Fe2PtPdNi4 (P4/mmm, #123) was studied in PBEsol+SOC, where its net spin moment equals 1.2 μB per atom. Within DFT-PBEsol, HfFe2 (Fd-3m) (spins parallel) is found to have a net spin moment of 1.0 μB per atom. In the lab, HfFe2 (MgCu2 type, Fd-3m) shows a saturation moment per atom of 0.973 μB. Ba3HfMn2O9 (P3m1, #156) was studied in SCAN0, where its net spin moment equals 0.0 μB per atom. Nb2MnPd9 (P4/mmm, #123) was studied in r2SCAN+rVV10, where its net spin moment equals 0.4 μB per atom. Within AM05, Fe3C (R-3c) (spins 120° order) is found to have a net spin moment of 0.0 μB per atom. Experiment gives Fe3C (cementite, Pnma) a saturation moment per atom of 1.2 μB (291 K, average per Fe atom at 18 C). MnCoPtAl (F-43m, #216) (+1% isotropic strain within the (110) plane) was studied in TPSS, where its net spin moment equals 1.3 μB per atom. Within PBEsol+SOC, ScMn2 (Fd-3m) (on the lattice of HoMn2) (remark: doubtful) is found to have a net spin moment of 0.2 μB per atom. In2VF6 (C2/m, #12) was studied in DFT-PBEsol, where its net spin moment equals 0.1 μB per atom. Within OFR2, CoRh (Pnma) (on the lattice of CoNi) is found to have a net spin moment of 0.8 μB per atom. Ru3CoAgAl4 (Fmm2, #42) was studied in DFT-PBEsol, where its net spin moment equals 0.2 μB per atom. Within DFT-PBEsol, TaMnPd6 (P4/mmm, #123) is found to have a net spin moment of 0.6 μB per atom. Within v2-sregTM, Co4Pd3 (I4/mmm, #139) is found to have a net spin moment of 1.2 μB per atom. Within DFT-PBEsol, Mn2AlIn (P4/mmm, #123) is found to have a net spin moment of 1.3 μB per atom. NbMoTi2O8 (C222, #21) (-4.5% isotropic strain within the (001) plane) was studied in MS2, where its net spin moment equals 0.2 μB per atom. Within DFT-HSE06, BaFeS2O8 (P-3m1, #164) (uniaxially strained by -1.5% along [0001]) is found to have a net spin moment of 0.3 μB per atom. Within rMS-RPBEl, LiMnC2O6 (R-3, #148) is found to have a net spin moment of 0.4 μB per atom. BaMn2Pb2 (I4/mmm, #139) (at the lattice parameters of BaMn2Sn2) was studied in DFT-PBEsol, where its net spin moment equals 0.0 μB per atom. Zr2VSSe5 (P3m1, #156) was studied in sX-LDA, where its net spin moment equals 0.1 μB per atom. Within DFT-PBEsol, Fe2PtNiN (P4/mmm, #123) (under an applied pressure of 5 GPa) is found to have a net spin moment of 1.2 μB per atom. Within WC, Co3GeSi (Cmcm, #63) (magnetic ordering: ferromagnetic) is found to have a net spin moment of 0.2 μB per atom. Within DFT-r2SCAN, MnAgIn2Te4 (I-42m, #121) (-1.5% isotropic strain within the (001) plane) is found to have a net spin moment of 0.5 μB per atom. Co5Pd (P-3m1, #164) was studied in DFT-HSE06, where its net spin moment equals 1.7 μB per atom. Within DFT (LDA), β-O (R-3m) (at 1.5 GPa) is found to have a net spin moment of 1.0 μB per atom. Within rev-vdW-DF2, MgAu2CoC (P4/mmm, #123) is found to have a net spin moment of 0.2 μB per atom.